crystal	case	theory	maximum first-shell bond length around nickel [Å]	ε_zz (z normal to the (001) plane) [%]
MnP-type NiGe	-1% biaxial strain in the (001) plane	r²SCAN	2.863	1.242